According to r2SCAN, an added Sn atom in a-SiCN:H (H content 21 at.%) (q = +4, ensemble mean over amorphous models, lowest-energy site in each) (remark: this method missed its lab check; the glass is a bond-switching model; charge or spin leaves the guest in some cells; the guest binds to a flaw of the glass in some cells) has a nearest-neighbor distance of Sn of 2.09 Å.